Simulation summary

[HSE06 on r2SCAN+rVV10 geometries] Mg-Hf co-doped wurtzite AlN with 12.5% Mg and 12.5% Hf on the cation sites, fully relaxed, one Al36Mg6Hf6N48 SQS, uniform switching through the layered hexagonal (P6_3/mmc) structure (remark: not checked against measurements): switching barrier E_b = 115.1 meV per formula unit
[DFT (r2SCAN)] wurtzite AlN with Lu on 41.7% of the cation sites, stress-free, one quasi-random Al28Lu20N48 cell, lowest unconstrained path found for polarization reversal in 48 formula units (remark: not checked against measurements): switching barrier E_b = 49.1 meV per formula unit
[DFT (PBEsol)] polar orthorhombic (Pca21) Hf0.5Zr0.5O2 with Gd on 6.25% of the cation sites, Ga on 6.25% of the cation sites and compensating vacancies on 3.12% of the O sites, stress-free, one quasi-random Hf14Zr14Gd2Ga2O62 cell, uniform polarization reversal with oxygen crossing the cation planes, through Pbcm (remark: not checked against measurements; includes an atom's hop to another site): switching barrier E_b = 152.9 meV per formula unit, energy of the switched state referenced to the as-built state, dopants staying on the same sites = 5.4 meV per formula unit, spontaneous polarization P_s (half the switched charge along c) = 70.7 μC cm⁻²
[HSE06 on r2SCAN+rVV10 geometries] Pca2₁ Hf0.5Zr0.5O2 with 6.25% Gd on cation sites and 3.12% F on anion sites, zero stress, single Hf15Zr15Gd2O62F2 SQS, homogeneous polarization switching via Pbcm, O ions crossing the cation planes (remark: not checked against measurements): switching barrier E_b = 169.7 meV per formula unit
[r2SCAN+rVV10] polar orthorhombic (Pca21) HfO2 with In on 3.12% of the cation sites and Nb on 3.12% of the cation sites, stress-free, one quasi-random Hf30InNbO64 cell, lowest unconstrained path found for polarization reversal in 32 formula units (remark: not checked against measurements): switching barrier E_b = 59.8 meV per formula unit
[HSE06 on r2SCAN+rVV10 geometries] yttrium- and scandium-doped Pca2_1 Hf0.5Zr0.5O2 with the two dopants on 6.25% and 6.25% of the cation sites respectively and 3.12% of the O sites vacant for charge compensation, stress-free, one Hf14Zr14Y2Sc2O62 SQS, most favourable unconstrained ferroelectric reversal path identified in a cell of 32 f.u. (remark: not checked against measurements; the polar phase is strongly distorted; its saddle is one of uniform reversal): switching barrier E_b = 16.8 meV per formula unit
[r2SCAN+rVV10] polar orthorhombic (Pca21) HfO2 with In on 12.5% of the cation sites and compensating vacancies on 3.12% of the O sites, stress-free, one quasi-random Hf28In4O62 cell, uniform polarization reversal through the tetragonal structure (remark: not checked against measurements; the tetragonal structure is no minimum here, so the path may pass by others): switching barrier E_b = 65.2 meV per formula unit, energy of the switched state referenced to the as-built state, dopants staying on the same sites = 33.5 meV per formula unit, spontaneous polarization P_s (half the switched charge along c) = 42.8 μC cm⁻²
[DFT (r2SCAN)] Ca-Si co-doped wurtzite AlN with 8.33% Ca and 8.33% Si on the cation sites, (0001) thin film, in-plane biaxial strain +1%, one Al40Ca4Si4N48 quasirandom supercell, homogeneous ferroelectric switching along the path through the planar h-BN-like configuration (remark: not checked against measurements): switching barrier E_b = 398.2 meV per formula unit, energy of the switched state referenced to the as-built state, dopants staying on the same sites = 2.3 meV per formula unit, spontaneous polarization P_s (half the switched charge along c) = 128.0 μC cm⁻²
[HSE06 on r2SCAN+rVV10 geometries] ZrO2 (polar orthorhombic Pca2₁) doped with Al on 6.25% of the cation sublattice and charge-balanced by vacancies on 1.56% of O sites, (001) epitaxial film, biaxial strain of -3%, alloy modelled by one Zr30Al2O63 SQS, spatially uniform switching by oxygen transit through the metal planes, via Pbcm (remark: not checked against measurements): switching barrier E_b = 122.7 meV per formula unit
[HSE06 on r2SCAN+rVV10 geometries] polar orthorhombic (Pca21) HfO2 with Mg on 3.12% of the cation sites and compensating vacancies on 1.56% of the O sites, (001) film at 0% biaxial strain, one quasi-random Hf31MgO63 cell, uniform polarization reversal through the tetragonal structure (remark: not checked against measurements; the tetragonal structure is distorted): switching barrier E_b = 64.9 meV per formula unit
[HSE06 on r2SCAN+rVV10 geometries] ZrO2 (polar orthorhombic Pca2₁) doped with Ca on 3.12% of the cation sublattice and charge-balanced by vacancies on 1.56% of O sites, (001)-oriented film at -2% epitaxial strain, biaxial, one Zr31CaO63 special quasirandom structure, uniform switching through the t-phase (remark: not checked against measurements): switching barrier E_b = 32.4 meV per formula unit
[r2SCAN+rVV10] Mg-Ti co-doped wurtzite AlN with 4.17% Mg and 4.17% Ti on the cation sites, fully relaxed, one Al44Mg2Ti2N48 SQS, uniform switching through the layered hexagonal (P6_3/mmc) structure (remark: not checked against measurements): switching barrier E_b = 186.4 meV per formula unit, energy of the switched state referenced to the as-built state, dopants staying on the same sites = 1.8 meV per formula unit, spontaneous polarization P_s (half the switched charge along c) = 132.4 μC cm⁻²
[DFT (LDA)] gadolinium- and titanium-doped Pca2_1 Hf0.5Zr0.5O2 with the two dopants on 6.25% and 3.12% of the cation sites respectively and 1.56% of the O sites vacant for charge compensation, stress-free, one Zr15Hf14Gd2TiO63 SQS, most favourable unconstrained ferroelectric reversal path identified in a cell of 32 f.u. (remark: not checked against measurements): switching barrier E_b = 18.6 meV per formula unit
[DFT (r2SCAN)] GaN (wurtzite), Sc content 41.7% of cation sites, (0001) thin film, in-plane biaxial strain -3%, one Ga28Sc20N48 quasirandom supercell, homogeneous ferroelectric switching along the path through the planar h-BN-like configuration (remark: not checked against measurements): switching barrier E_b = 459.2 meV per formula unit, energy of the switched state referenced to the as-built state, dopants staying on the same sites = -1.2 meV per formula unit
[r2SCAN+rVV10] Pca2₁ ZrO2 with 3.12% Nb on cation sites and 1.56% N on anion sites, 0 GPa, one Zr31NbO63N quasirandom supercell, spatially uniform +P to −P switching, tetragonal pathway (remark: not checked against measurements): switching barrier E_b = 39.1 meV per formula unit, energy of the switched state referenced to the as-built state, dopants staying on the same sites = -0.2 meV per formula unit, spontaneous polarization P_s (half the switched charge along c) = 53.4 μC cm⁻²
[HSE06 on r2SCAN+rVV10 geometries] polar orthorhombic (Pca21) HfO2 with Sc on 12.5% of the cation sites and compensating vacancies on 3.12% of the O sites, stress-free, one quasi-random Hf28Sc4O62 cell, lowest unconstrained path found for polarization reversal in 32 formula units (remark: not checked against measurements): switching barrier E_b = 36.2 meV per formula unit